1. MgZrSb (001) (space group I4/mmm, #139), 7.4 Å film: GGA-PBEsol work function 3.53 eV
2. RuIn3 (100) (space group P4_2/mnm, #136), 17.5 Å film: HSE (remark: doubtful) work function 3.87 eV
3. Ti5Te (100) (space group Cmmm, #65), 8.1 Å film: MVS work function 3.85 eV
4. Hf2MoZn2 (100) (space group Cmmm, #65), 7.3 Å film: BEEF-vdW work function 3.96 eV
5. GdPdBi, (110) film, about 12 Å thick: HSE12s (remark: doubtful: this k-mesh is coarse for a metal) work function 3.58 eV
6. Y2ScZn (110) (space group P4mm, #99), 4.8 Å film: GGA-PBEsol work function 3.18 eV
7. Ga5PAs2Sb2 (100) (space group I-4m2, #119), 6.2 Å film: GGA-PBEsol (remark: doubtful) work function 4.74 eV
8. CoCuSn4 (101) (space group P4/mmm, #123), 3.6 Å film: GGA-PBEsol work function 4.27 eV
9. EuNiSi2 (001) (space group Cmcm, #63), 8.0 Å film: r²SCAN (remark: not the ground state) work function 3.87 eV
10. Y2Ir3Ga (10-10) (space group P6_3/mmc, #194), 4.7 Å film: HISS (remark: doubtful: the k-mesh, or the interpolation on it, may be too coarse) work function 3.37 eV
11. NbRuRhAl, (110) film, about 8 Å thick, with Cu for the outermost Al: r²SCAN work function 4.54 eV
12. Tl6SePo2 (100) (space group C2/m, #12), 8.9 Å film: HSE work function 4.12 eV
13. Pt5PdCu6 (space group P2/m), (001) surface, 6.5 Å film: r2SCAN+D3(BJ)-ATM work function 5.34 eV
14. MoPd8 (100) (space group I4/mmm, #139), 8.2 Å film: r²SCAN work function 4.86 eV
15. AlBiSe, Pb atom occupying a Bi lattice site (Pb_Bi) in a sheet, 1 in 12: GGA-PBEsol work function 3.96 eV
16. VCr2Pt8 (001) (space group Immm, #71), 17.3 Å film: vdW-DF2 work function 5.27 eV